We ran MACE-MPA-0 (machine-learned potential) on monoclinic FeMn3Te4 in C2/m, no. 12 and found that its arithmetic mean of the Voigt and Reuss shear moduli is 20.88 GPa and its E_Hill is 52.52 GPa. We ran MACE-MPA-0 (machine-learned potential) on monoclinic IrPd2NiGe4 in Pm, no. 6 and found that its arithmetic mean of the Voigt and Reuss shear moduli is 48.17 GPa and its E_Hill is 128.7 GPa. We ran SevenNet-l3i5 (machine-learned potential) on tetragonal Pb2GaNbO6 in P4/mmm, no. 123 and found that its arithmetic mean of the Voigt and Reuss shear moduli is 76.82 GPa, its E_Hill is 197.6 GPa, its C11 is 277.0 GPa, its C12 is 96.94 GPa, its C13 is 101.2 GPa and its C33 is 234.2 GPa. We ran LDA on tetragonal Ba2ZrPbO6 in P4/mmm, no. 123 and found that its arithmetic mean of the Voigt and Reuss shear moduli is 86.50 GPa, its E_Hill is 218.7 GPa, its C11 is 267.3 GPa, its C12 is 114.2 GPa and its C13 is 82.54 GPa. We ran EAM (force field) on tetragonal FeCo6Pt in P4/mmm, no. 123 and found that its arithmetic mean of the Voigt and Reuss shear moduli is 50.36 GPa, its E_Hill is 137.9 GPa, its C11 is 216.7 GPa, its C12 is 151.1 GPa, its C13 is 165.2 GPa and its C33 is 185.4 GPa. We ran MACE-MPA-0 (machine-learned potential) on Fe6CoMnNi2 in P4mm and found that its arithmetic mean of the Voigt and Reuss shear moduli is 58.98 GPa, its E_Hill is 156.8 GPa, its C11 is 288.6 GPa, its C12 is 40.74 GPa, its C13 is 124.5 GPa and its C33 is 221.9 GPa. When monoclinic PdIr3SiGe3 in Pm, no. 6 is calculated with MACE-MPA-0 (machine-learned potential), the arithmetic mean of the Voigt and Reuss shear moduli is 67.71 GPa, the E_Hill is 178.5 GPa, the ν_VRH is 0.319, the polycrystalline longitudinal sound velocity is 4.550 km s⁻¹, the transverse acoustic velocity vT in polycrystalline form is 2.348 km s⁻¹ and the θD from the mean sound velocity is 312.6 K. We ran PBEsol on cubic titanium orthosilicate in F-43m, no. 216 and found that its arithmetic mean of the Voigt and Reuss shear moduli is 25.67 GPa, its E_Hill is 71.71 GPa, its C11 is 138.5 GPa, its C12 is 104.6 GPa and its C44 is 33.87 GPa. We ran PBEsol on cubic indium mononitride in F-43m, no. 216 and found that its arithmetic mean of the Voigt and Reuss shear moduli is 52.79 GPa, its E_Hill is 140.2 GPa, its C11 is 173.1 GPa, its C12 is 117.3 GPa, its C44 is 80.83 GPa and its ν_VRH is 0.328. When antiperovskite Sc3InN is calculated with PET-OMat-S (machine-learned potential), the arithmetic mean of the Voigt and Reuss shear moduli is 83.41 GPa, the E_Hill is 197.7 GPa, the C11 is 209.8 GPa, the C12 is 51.85 GPa, the C44 is 86.52 GPa and the ν_VRH is 0.185. When rhombohedral Nb3Mo3CuAl in R3, no. 146 is calculated with MACE-MPA-0 (machine-learned potential), the arithmetic mean of the Voigt and Reuss shear moduli is 85.61 GPa, the E_Hill is 222.4 GPa, the C11 is 296.3 GPa, the C12 is 123.2 GPa, the C13 is 140.6 GPa and the C33 is 260.7 GPa. We ran PBEsol on hexagonal Ba3SeTe2 in P-6m2, no. 187 and found that its arithmetic mean of the Voigt and Reuss shear moduli is 17.18 GPa, its E_Hill is 43.93 GPa, its C11 is 50.05 GPa, its C12 is 23.56 GPa and its C13 is 21.72 GPa. We ran MACE-MPA-0 (machine-learned potential) on rock-salt aluminum monophosphide in Fm-3m, no. 225 and found that its arithmetic mean of the Voigt and Reuss shear moduli is 51.36 GPa, its E_Hill is 130.8 GPa, its ΔE relative to the ZB phase is 296.1 meV atom⁻¹, its ν_VRH is 0.274, its polycrystalline longitudinal sound velocity is 7.461 km s⁻¹ and its transverse acoustic velocity vT in polycrystalline form is 4.164 km s⁻¹. We ran PBEsol on cubic LaSrAlTiO6 in F-43m, no. 216 and found that its arithmetic mean of the Voigt and Reuss shear moduli is 121.0 GPa, its E_Hill is 300.8 GPa, its C11 is 337.6 GPa, its C12 is 123.2 GPa and its C44 is 131.3 GPa. We ran SevenNet-l3i5 (machine-learned potential) on trigonal InScO3 in P3m1, no. 156 and found that its arithmetic mean of the Voigt and Reuss shear moduli is 28.15 GPa, its E_Hill is 78.37 GPa, its C11 is 227.0 GPa, its C12 is 131.5 GPa, its C13 is 69.47 GPa and its C33 is 146.1 GPa. When trigonal TaTiAl10 in P312, no. 149 is calculated with PET-OMat-S (machine-learned potential), the arithmetic mean of the Voigt and Reuss shear moduli is 61.82 GPa, the E_Hill is 153.3 GPa, the C11 is 160.1 GPa, the C12 is 62.20 GPa, the C13 is 61.66 GPa and the C33 is 194.3 GPa. We ran rVV10 on hexagonal NbWMo2S8 in P-6m2, no. 187 and found that its arithmetic mean of the Voigt and Reuss shear moduli is 32.61 GPa, its E_Hill is 82.23 GPa, its C11 is 198.8 GPa, its C12 is 57.79 GPa, its C13 is 12.44 GPa and its C33 is 58.75 GPa. In experiments on Ge (Fd-3m), the shear modulus is 56.46 GPa, the Young's modulus is 133 GPa (polycrystal, 298 K), the Poisson's ratio is 0.28, the microindentation hardness is 800 kgf/mm² (single crystal) and the longitudinal speed of sound is 5400 m/s. When cubic germanium in Ia-3, no. 206 is calculated with PET-OMAD-S (machine-learned potential), the arithmetic mean of the Voigt and Reuss shear moduli is 30.14 GPa, the E_Hill is 77.50 GPa, the ΔE vs. the cubic diamond phase is 106.3 meV atom⁻¹, the ν_VRH is 0.286, the Vickers hardness predicted by an empirical model is 4.550 GPa and the polycrystalline longitudinal sound velocity is 4.169 km s⁻¹. When monoclinic InGaAl2O6 in Cm, no. 8 is calculated with MACE-MPA-0 (machine-learned potential), the arithmetic mean of the Voigt and Reuss shear moduli is 65.27 GPa, the E_Hill is 171.3 GPa, the ν_VRH is 0.312, the polycrystalline longitudinal sound velocity is 6.926 km s⁻¹, the transverse acoustic velocity vT in polycrystalline form is 3.621 km s⁻¹ and the θD from the mean sound velocity is 539.7 K. When L12 PdAu3 in Pm-3m, no. 221 is calculated with EAM (force field), the arithmetic mean of the Voigt and Reuss shear moduli is 33.56 GPa, the E_Hill is 94.59 GPa, the C11 is 198.1 GPa, the C12 is 161.4 GPa, the C44 is 50.34 GPa and the ν_VRH is 0.409. When trigonal BaGaGeH in P3m1, no. 156 (same cell size and shape as SrGaGeH) is calculated with MACE-MPA-0 (machine-learned potential), the arithmetic mean of the Voigt and Reuss shear moduli is 39.89 GPa, the E_Hill is 102.1 GPa, the C11 is 148.1 GPa, the C12 is 57.32 GPa, the C13 is 53.90 GPa and the C33 is 91.74 GPa. We ran GFN1-xTB (tight binding) on CdPt7 in Fm-3m and found that its arithmetic mean of the Voigt and Reuss shear moduli is 10.45 GPa, its E_Hill is 30.76 GPa, its C11 is 220.3 GPa, its C12 is 169.3 GPa and its C44 is 5.17 GPa. We ran PET-OMat-S (machine-learned potential) on hexagonal VReIr6 in P-6m2, no. 187 and found that its arithmetic mean of the Voigt and Reuss shear moduli is 195.8 GPa, its E_Hill is 497.9 GPa, its C11 is 635.8 GPa, its C12 is 243.1 GPa, its C13 is 197.1 GPa and its C33 is 723.3 GPa. Experimentally, GaAs (F-43m) has a shear modulus of 48.8 GPa (zincblende, isotropic polycrystal average), a Young's modulus of 123 GPa, a C11 of 122.1 GPa (zincblende), a C12 of 53.5 GPa (293 K), a C44 of 59.5 GPa (298 K) and a Poisson's ratio of 0.24. When ZB gallium monoarsenide is calculated with GFN1-xTB (tight binding), the arithmetic mean of the Voigt and Reuss shear moduli is 29.65 GPa, the E_Hill is 75.61 GPa, the C11 is 83.76 GPa, the C12 is 42.11 GPa, the C44 is 37.58 GPa and the ν_VRH is 0.275.